Compound, Symmetry, System, Functional, Remark, Result
tetragonal PbTiO3, -, Mn-on-Pb substitution, HSE06, -, "d_NN(Mn–O) at q = +1 1.86 Å; distance of the Mn atom from the lattice site, charge +1 1.19 Å; d_NN(Mn–O) at q = 0 2.14 Å; distance of the Mn atom from the lattice site, charge 0 0.54 Å; d_NN(Mn–O) at q = -1 2.11 Å; distance of the Mn atom from the lattice site, charge -1 0.60 Å"
ferroelectric LiNbO3, R3c, Mn on Nb's site, HSE06, this charge state isn't settled, "d_NN(Mn–O) at q = -4 2.06 Å; distance of the Mn atom from the lattice site, charge -4 0.05 Å"
HfZrO4, Cmmm, Mn on Zr's site, HSE06, -, "d_NN(Mn–O) at q = -1 2.00 Å; distance of the Mn atom from the lattice site, charge -1 0.00 Å; d_NN(Mn–O) at q = -2 2.15 Å; distance of the Mn atom from the lattice site, charge -2 0.00 Å"
ordered PbZr0.5Ti0.5O3, "R3m, #160", Mn interstitial defect, DD-RSH-CAM, this charge state isn't settled, d_NN(Mn–O) at q = +7 1.85 Å; d_NN(Mn–O) at q = +3 1.87 Å; d_NN(Mn–O) at q = +2 2.05 Å; d_NN(Mn–O) at q = +1 2.05 Å; d_NN(Mn–O) at q = -1 2.07 Å